formula, case, method, remark, ¹⁷O quadrupole coupling constant (C_Q) [MHz]
low-density amorphous InGaZnO4 (4.75 g/cm³), "O atom (bonded to 2 Ga and 1 Zn; 3.80 Å from the defect) at an O vacancy (charge +2; the missing O was bonded to 2 In, 1 Ga and 1 Zn; nearest metals Ga at 2.1 Å, In at 2.2 Å, In at 2.7 Å, Zn at 2.9 Å and Ga at 3.1 Å)", LAK on r2SCAN geometries, such values missed their lab check; a learned potential made the glass; includes a lasting rearrangement of the glass, 5.06